DFT results

| Compound | Symmetry | Method | Electron MFP at 300 K [nm] | Phonon contribution to the electrical resistivity at 300 K [uOhm cm] | r2SCAN resistivity of a square wire of width 8 nm at 300 K, including any spin-orbit correction [uOhm cm] | r2SCAN Drude scattering time τ of electrons at 300 K, including any SOC correction [fs] | Resistivity anisotropy ρ_max/ρ_min (r2SCAN, with any spin-orbit correction) | r2SCAN electron-phonon resistivity at 300 K in the lowest-resistivity direction, including any SOC correction [uOhm cm] |
|---|---|---|---|---|---|---|---|---|
| BaIr2B2 | I4/mmm | the Boltzmann equation for a metal (on r2SCAN's electron-phonon coupling, with PBEsol's spin-orbit correction) | 11.2 | 28.66 | 44.5 | 17.8 | 1.79 | 24.45 |